First-principles data

We ran PBEsol on Au4Pt in I4/m, tetragonal and found that its formation energy is 0.03 eV per atom.
We ran LDA on Ru2PtAl3 in Cmmm (remark: doubtful: it includes the strain energy of another functional's geometry) and found that its formation energy is -0.88 eV per atom.
When Ta2PtTe3Se3 in Cm, monoclinic is calculated with SevenNet-0 (machine-learned potential) (remark: doubtful: it includes the strain energy of another functional's geometry), the formation energy is -0.55 eV per atom.
When Co4NiSi10 in I4/mmm is calculated with r2SCAN, the formation energy is -0.42 eV per atom.
When bismuth orthoborate (BiBO3) in P21/c, monoclinic is calculated with PBEsol+D3(BJ) (remark: doubtful: it includes the strain energy of another functional's geometry), the formation energy is -1.86 eV per atom.
We ran optB86b-vdW on Hf3S2Se3Te in Cm, monoclinic (remark: doubtful: it includes the strain energy of another functional's geometry) and found that its formation energy is -1.38 eV per atom.
When Pb4Sn4SeS5Te2 in Fmm2 is calculated with AM05 (remark: doubtful: it includes the strain energy of another functional's geometry), the formation energy is -0.42 eV per atom.
We ran HSE06 on Fe2NbZrAsP in Pmn21, orthorhombic (remark: doubtful: it includes the strain energy of another functional's geometry) and found that its formation energy is -0.46 eV per atom.
When ZnAgMn in P4/nmm, tetragonal is calculated with r2SCAN+rVV10 (remark: doubtful: a missing or small moment may come from starting with too little spin, or none), the formation energy is 0.14 eV per atom.
We ran PET-MAD-S 1.6 (machine-learned potential) on InAlV16 in C2/m, monoclinic and found that its formation energy is -0.03 eV per atom.
We ran r2SCAN on Ti8C6SbAs in P2/m, monoclinic and found that its formation energy is -0.95 eV per atom.
We ran r2SCAN on In2Ga2Al2P3Sb2As in P1 and found that its formation energy is -0.33 eV per atom.